Relaxed structures from a DFT study of the step O-H* + SiMe3(NMe2) → O-SiMe3* + HNMe2 on TiN(111), with a full layer of O in the places of the next N, and H on one O in three

They can include metastable forms, forms that only their symmetry keeps from distorting, and reference structures, such as a clean host or a free molecule. Many lattices were held, and may come from another functional. Learned potentials proposed many of the starting structures, and made any amorphous part.

A slab (3 C, 12 H, 36 N, 24 O, 1 Si and 48 Ti atoms), relaxed in r2SCAN+rVV10 with the first 48 atoms held:
124
Lattice="10.3475 0 0 -5.1737 8.9612 0 0 0 23" pbc="T T F"
O 1.725 0 4.75
O 6.898 0 4.75
O -0.862 1.494 4.75
O 4.312 1.494 4.75
O 1.725 2.987 4.75
O 6.898 2.987 4.75
O -0.862 4.481 4.75
O 4.312 4.481 4.75
O -3.449 5.974 4.75
O 1.725 5.974 4.75
O -0.862 7.468 4.75
O 4.312 7.468 4.75
Ti 3.449 0 5.7
Ti 8.623 0 5.7
Ti 0.862 1.494 5.7
Ti 6.036 1.494 5.7
Ti -1.725 2.987 5.7
Ti 3.449 2.987 5.7
Ti 0.862 4.481 5.7
Ti 6.036 4.481 5.7
Ti -1.725 5.974 5.7
Ti 3.449 5.974 5.7
Ti -4.312 7.468 5.7
Ti 0.862 7.468 5.7
N 0 0 6.92
N 5.174 0 6.92
N 2.587 1.494 6.92
N 7.761 1.494 6.92
N 0 2.987 6.92
N 5.174 2.987 6.92
N -2.587 4.481 6.92
N 2.587 4.481 6.92
N 0 5.974 6.92
N 5.174 5.974 6.92
N -2.587 7.468 6.92
N 2.587 7.468 6.92
Ti 1.725 0 8.139
Ti 6.898 0 8.139
Ti -0.862 1.494 8.139
Ti 4.312 1.494 8.139
Ti 1.725 2.987 8.139
Ti 6.898 2.987 8.139
Ti -0.862 4.481 8.139
Ti 4.312 4.481 8.139
Ti -3.449 5.974 8.139
Ti 1.725 5.974 8.139
Ti -0.862 7.468 8.139
Ti 4.312 7.468 8.139
N 0.86 1.497 9.366
N 6.035 1.497 9.364
N -1.721 2.986 9.365
N 3.454 2.99 9.365
N 0.861 4.478 9.362
N 6.033 4.478 9.364
N -1.725 5.979 9.365
N 3.447 5.979 9.365
N -4.308 7.468 9.365
N 0.868 7.468 9.365
N -1.725 8.957 9.363
N 3.447 8.957 9.363
Ti 2.587 1.494 10.584
Ti 7.76 1.491 10.59
Ti 0.004 2.993 10.598
Ti 5.177 2.984 10.598
Ti -2.587 4.481 10.584
Ti 2.587 4.483 10.591
Ti 0.002 5.975 10.59
Ti 5.171 5.976 10.591
Ti -2.591 7.469 10.598
Ti 2.588 7.469 10.607
Ti 0.002 8.96 10.59
Ti 5.171 8.96 10.59
N -0.861 1.496 11.817
N 4.316 1.503 11.814
N 1.711 2.986 11.815
N 6.885 2.988 11.815
N -0.856 4.468 11.815
N 4.314 4.475 11.819
N -3.443 5.983 11.814
N 1.731 5.984 11.819
N -0.868 7.468 11.819
N 4.296 7.467 11.819
N -3.441 8.95 11.815
N 1.732 8.948 11.819
Ti 8.648 0.044 13.016
Ti 3.491 0.068 13
Ti 0.899 1.424 12.996
Ti 6.075 1.426 12.993
Ti 3.37 2.988 12.996
Ti 8.544 2.984 12.995
Ti 0.901 4.546 12.997
Ti 6.074 4.55 13
Ti -1.684 5.905 12.996
Ti 3.475 5.929 13.013
Ti 0.81 7.467 13.013
Ti 5.958 7.467 12.993
O 0.004 0.002 14.009
O 2.585 1.49 14.013
O 7.761 1.498 14.009
O 2.587 4.47 14.01
O 7.759 4.477 14.014
O -0.009 5.969 14.009
O 5.177 5.965 14.01
O -0.009 8.96 14.01
O -0.001 2.985 14.132
O 5.173 2.982 14.131
O -2.591 7.464 14.131
O 2.585 7.464 14.255
H 0.005 2.996 15.096
H 5.179 2.963 15.095
H -2.609 7.461 15.095
Si 2.585 7.465 15.973
H 5.837 0.046 16.301
H 7.367 0.936 16.295
H 2.211 5.03 16.301
H 0.674 5.908 16.296
H 4.888 6.588 16.295
H 4.881 8.358 16.301
C 6.882 0.013 16.618
C 1.717 5.95 16.619
C 4.33 7.47 16.618
H 1.74 5.998 17.714
H 4.277 7.466 17.713
H 1.738 8.93 17.713

A slab (3 C, 12 H, 36 N, 24 O, 1 Si and 48 Ti atoms), relaxed in rev-vdW-DF2 with the first 48 atoms held:
124
Lattice="10.3475 0 0 -5.1737 8.9612 0 0 0 23" pbc="T T F"
O 1.725 0 4.75
O 6.898 0 4.75
O -0.862 1.494 4.75
O 4.312 1.494 4.75
O 1.725 2.987 4.75
O 6.898 2.987 4.75
O -0.862 4.481 4.75
O 4.312 4.481 4.75
O -3.449 5.974 4.75
O 1.725 5.974 4.75
O -0.862 7.468 4.75
O 4.312 7.468 4.75
Ti 3.449 0 5.7
Ti 8.623 0 5.7
Ti 0.862 1.494 5.7
Ti 6.036 1.494 5.7
Ti -1.725 2.987 5.7
Ti 3.449 2.987 5.7
Ti 0.862 4.481 5.7
Ti 6.036 4.481 5.7
Ti -1.725 5.974 5.7
Ti 3.449 5.974 5.7
Ti -4.312 7.468 5.7
Ti 0.862 7.468 5.7
N 0 0 6.92
N 5.174 0 6.92
N 2.587 1.494 6.92
N 7.761 1.494 6.92
N 0 2.987 6.92
N 5.174 2.987 6.92
N -2.587 4.481 6.92
N 2.587 4.481 6.92
N 0 5.974 6.92
N 5.174 5.974 6.92
N -2.587 7.468 6.92
N 2.587 7.468 6.92
Ti 1.725 0 8.139
Ti 6.898 0 8.139
Ti -0.862 1.494 8.139
Ti 4.312 1.494 8.139
Ti 1.725 2.987 8.139
Ti 6.898 2.987 8.139
Ti -0.862 4.481 8.139
Ti 4.312 4.481 8.139
Ti -3.449 5.974 8.139
Ti 1.725 5.974 8.139
Ti -0.862 7.468 8.139
Ti 4.312 7.468 8.139
N 0.86 1.497 9.368
N 6.035 1.497 9.367
N -1.721 2.986 9.368
N 3.454 2.99 9.368
N 0.861 4.478 9.365
N 6.033 4.479 9.367
N -1.724 5.979 9.368
N 3.447 5.979 9.368
N -4.308 7.469 9.368
N 0.868 7.468 9.368
N -1.725 8.958 9.366
N 3.447 8.957 9.366
Ti 2.587 1.494 10.589
Ti 7.761 1.491 10.595
Ti 0.003 2.993 10.603
Ti 5.177 2.985 10.603
Ti -2.586 4.481 10.59
Ti 2.587 4.483 10.595
Ti 0.002 5.976 10.595
Ti 5.172 5.976 10.595
Ti -2.59 7.469 10.603
Ti 2.588 7.47 10.612
Ti 0.003 8.96 10.595
Ti 5.172 8.96 10.595
N -0.861 1.495 11.822
N 4.316 1.504 11.818
N 1.711 2.986 11.819
N 6.885 2.989 11.819
N -0.856 4.468 11.819
N 4.314 4.477 11.824
N -3.442 5.983 11.819
N 1.731 5.985 11.823
N -0.867 7.468 11.824
N 4.297 7.468 11.824
N 1.732 8.948 11.824
N -3.441 8.95 11.819
Ti 8.647 0.042 13.025
Ti 3.491 0.067 13.008
Ti 0.899 1.426 13.003
Ti 6.074 1.428 13
Ti 3.372 2.989 13.004
Ti 8.546 2.984 13.004
Ti 0.9 4.546 13.004
Ti 6.074 4.55 13.008
Ti -1.684 5.908 13.004
Ti 3.474 5.933 13.022
Ti 0.814 7.467 13.022
Ti 5.961 7.468 13
O 0.004 0.002 14.029
O 5.166 -0.001 14.029
O 2.585 1.491 14.033
O 7.761 1.498 14.029
O 2.587 4.471 14.029
O 7.759 4.478 14.033
O -0.008 5.97 14.029
O 5.177 5.967 14.03
O -0.001 2.986 14.149
O 5.173 2.983 14.148
O -2.59 7.465 14.148
O 2.585 7.465 14.275
H 0.004 2.995 15.124
H 5.178 2.966 15.123
H -2.607 7.462 15.123
Si 2.585 7.465 16.015
H 5.822 0.052 16.339
H 7.364 0.952 16.334
H 2.212 5.014 16.339
H 0.661 5.899 16.334
H 4.902 6.582 16.335
H 4.894 8.367 16.339
C 6.874 0.022 16.662
C 1.712 5.94 16.662
C 4.342 7.472 16.662
H 1.735 5.987 17.766
H 4.289 7.469 17.766
H 1.729 8.939 17.765

A slab (3 C, 12 H, 36 N, 24 O, 1 Si and 48 Ti atoms), relaxed in PBEsol with the first 48 atoms held:
124
Lattice="10.3475 0 0 -5.1737 8.9612 0 0 0 23" pbc="T T F"
O 1.725 0 4.75
O 6.898 0 4.75
O -0.862 1.494 4.75
O 4.312 1.494 4.75
O 1.725 2.987 4.75
O 6.898 2.987 4.75
O -0.862 4.481 4.75
O 4.312 4.481 4.75
O -3.449 5.974 4.75
O 1.725 5.974 4.75
O -0.862 7.468 4.75
O 4.312 7.468 4.75
Ti 3.449 0 5.7
Ti 8.623 0 5.7
Ti 0.862 1.494 5.7
Ti 6.036 1.494 5.7
Ti -1.725 2.987 5.7
Ti 3.449 2.987 5.7
Ti 0.862 4.481 5.7
Ti 6.036 4.481 5.7
Ti -1.725 5.974 5.7
Ti 3.449 5.974 5.7
Ti -4.312 7.468 5.7
Ti 0.862 7.468 5.7
N 0 0 6.92
N 5.174 0 6.92
N 2.587 1.494 6.92
N 7.761 1.494 6.92
N 0 2.987 6.92
N 5.174 2.987 6.92
N -2.587 4.481 6.92
N 2.587 4.481 6.92
N 0 5.974 6.92
N 5.174 5.974 6.92
N -2.587 7.468 6.92
N 2.587 7.468 6.92
Ti 1.725 0 8.139
Ti 6.898 0 8.139
Ti -0.862 1.494 8.139
Ti 4.312 1.494 8.139
Ti 1.725 2.987 8.139
Ti 6.898 2.987 8.139
Ti -0.862 4.481 8.139
Ti 4.312 4.481 8.139
Ti -3.449 5.974 8.139
Ti 1.725 5.974 8.139
Ti -0.862 7.468 8.139
Ti 4.312 7.468 8.139
N 0.861 4.478 9.349
N 0.859 1.497 9.352
N 6.035 1.497 9.351
N -1.72 2.986 9.352
N 3.454 2.99 9.352
N 6.033 4.479 9.351
N -1.724 5.98 9.352
N 3.447 5.98 9.353
N -4.307 7.469 9.351
N 0.868 7.468 9.353
N -1.724 8.957 9.35
N 3.447 8.957 9.351
Ti 2.587 1.495 10.561
Ti 7.76 1.491 10.567
Ti 0.004 2.993 10.58
Ti 5.177 2.985 10.58
Ti -2.586 4.481 10.561
Ti 2.587 4.484 10.568
Ti 0.003 5.976 10.567
Ti 5.171 5.977 10.567
Ti -2.59 7.469 10.58
Ti 2.588 7.47 10.59
Ti 0.003 8.96 10.567
Ti 5.171 8.96 10.567
N -0.862 1.494 11.784
N 4.316 1.504 11.78
N 1.711 2.987 11.781
N 6.885 2.988 11.781
N -0.856 4.469 11.781
N 4.314 4.478 11.786
N -3.443 5.983 11.78
N 1.731 5.985 11.787
N -0.866 7.468 11.786
N 4.297 7.468 11.788
N 1.732 8.948 11.787
N -3.441 8.95 11.781
Ti 6.076 1.425 12.949
Ti 5.957 7.467 12.95
Ti 8.65 0.046 12.976
Ti 3.492 0.071 12.956
Ti 0.901 1.423 12.951
Ti 3.368 2.988 12.952
Ti 8.542 2.985 12.951
Ti 0.902 4.549 12.954
Ti 6.076 4.553 12.956
Ti -1.683 5.904 12.952
Ti 3.476 5.928 12.973
Ti 0.809 7.467 12.973
O 0.006 0.003 13.971
O 5.164 0.001 13.972
O 2.586 1.491 13.973
O 7.761 1.5 13.971
O 2.587 4.469 13.972
O 7.759 4.478 13.972
O -0.009 5.969 13.972
O 5.179 5.966 13.972
O -0.001 2.985 14.082
O 5.173 2.984 14.081
O -2.589 7.465 14.081
O 2.585 7.465 14.213
H 0.005 2.996 15.054
H 5.179 2.965 15.054
H -2.608 7.462 15.053
Si 2.585 7.464 15.946
H 5.828 0.046 16.248
H 7.371 0.944 16.244
H 2.214 5.021 16.248
H 0.665 5.908 16.243
H 4.893 6.579 16.244
H 4.887 8.365 16.247
C 6.878 0.019 16.582
C 1.713 5.943 16.582
C 4.339 7.469 16.582
H 1.731 5.981 17.686
H 4.297 7.467 17.686
H 1.727 8.946 17.686
